First-principles data

the transformation of surface-bound Hf(NH3)F4 into surface-bound Hf(NH2)(HF)F3 on the hafnium/nitrogen-terminated (100) face of HfN was studied in rev-vdW-DF2 (remark: this method missed its lab check), where its E_TS − E_IS, with the adsorbed reactant as initial state equals 1.52 eV.
Within RPBE//rev-vdW-DF2, the reaction CH3CH2CHC* → CH3CHCHC* + H* on Al-terminated Ni2Al3(10-11) is found to have an E_TS − E_IS, with the adsorbed reactant as initial state of 1.10 eV.